Computed values

Hg8Sb3O4F15 (space group P1) | r2SCAN with independent particles and HSE06's gap | high-frequency dielectric constant ε∞ in the independent-particle approximation: 3.29 | spread of the absorption onset energy E_onset between polarisations: 0.27 eV | theoretical maximum solar cell efficiency for a film 500 nm thick: 1.9 % | linear absorption coefficient at a wavelength of 589 nm: 0.00 per μm
hexagonal KBC7 (space group P-6m2, no. 187) | r2SCAN | volumetric mass density: 1.89 g/cm³ | energy relative to competing phases: -58 meV per atom | atomisation energy per atom: 6.83 eV atom⁻¹
monoclinic In(NH3)2F3 (space group C2/m, no. 12) | HSE06 | theoretical direct band gap: 6.69 eV
1T-Nb2CS2 | PBEsol | Allen–Dynes logarithmic average frequency: 23.9 meV | London magnetic penetration depth of the defect-free crystal: 64 nm | coherence length ξ of the defect-free superconductor: 478 nm | superconducting gap variation over the Fermi surface: 45 % | electron–phonon coupling constant times mean square phonon energy: 512 meV²